Computed values

HfTcV [No. 74] was studied in PBEsol+DMFT at 600 K with a fixed double counting, paramagnetic, where its DMFT-calculated electronic gap of the paramagnet equals 0.0 eV, its DMFT mass enhancement equals 1.10, its DMFT Sommerfeld coefficient per mole of formula units equals 4.7 mJ/(mol K²), its largest DMFT instantaneous local moment m_inst along the spin quantisation axis equals 1.86 Bohr magnetons and its largest persistent on-site moment along one axis in the paramagnetic DMFT solution equals 0.10 Bohr magnetons.
Within r2SCAN meta-GGA, antiperovskite CuNNi3 is found to have a modulus of elasticity in shear of 81 GPa and a Young's modulus E of 216 GPa.
SiN2 [Pa-3] was studied in r2SCAN meta-GGA, where its modulus of elasticity in shear equals 369 GPa and its Young's modulus E equals 820 GPa.
Within PBEsol+DMFT at 600 K with a fixed double counting, Co3Mn2Si [No. 194] (double counting: fixed, bands: pbesol, kelvin: 600) is found to have a proportion of states on the magnetic ions at the poorer edge of the DMFT band gap, defined as 0 if the gap is absent or set by a broad band of 0.00 %.
MgO5Zr2 [No. 15] was studied in derived from r2SCAN and from diffusion Monte Carlo on cohesion (with LDA's fixed nodes), where its volumetric cohesive energy E_coh/V calculated with diffusion QMC equals 0.581 eV/Å³.
Within r2SCAN meta-GGA, Sc5Te3 [No. 193] is found to have an enthalpy of formation of -0.9 eV/atom.
BaO3Zn2 [No. 36] was studied in r2SCAN meta-GGA, where its compression modulus equals 102 GPa.
Within r2SCAN meta-GGA, Ca2PbSnTe4 [P4/mmm] is found to have a volume of 33 A^3/atom.